Formula; System; Functional; Smallest bond length between Rh of the adsorbate and Al of the surface [Å]; Minimum Rh-Rh bond length between adsorbate and surface [Å]; Smallest bond length between C of the adsorbate and Rh of the surface [Å]; Smallest bond length between O of the adsorbate and Al of the surface [Å]; Maximum C-C bond length within the adsorbate [Å]; Maximum Rh-O bond length within the adsorbate [Å]
Rh(acac)(CO)2 adsorbed on Al/Rh-terminated RhAl(110); acac: acetylacetonate; rev-vdW-DF2; 2.41; 2.72; 1.97; 1.94; 1.51; 2.25